DFT results

| Formula | Space group | Theory | Result |
|---|---|---|---|
| triclinic Cs2PbO2 | P-1, #2 | WC | theoretical largest energy gap near the Fermi level 1.833 eV; theoretical gap between the highest occupied and lowest unoccupied levels 1.833 eV |
| orthorhombic ordered In0.8Ga0.2P0.8As0.2 | Imm2, #44 | MACE-MPA-0 (machine-learned potential) | isotropic shear modulus μ (Hill approximation) 28.31 GPa; Young's modulus (Voigt–Reuss–Hill average) 74.25 GPa; ν_VRH 0.312; Vickers hardness predicted by an empirical model 4.274 GPa; polycrystalline P-wave velocity 4.721 km s⁻¹; transverse sound velocity vt of the polycrystalline aggregate 2.470 km s⁻¹ |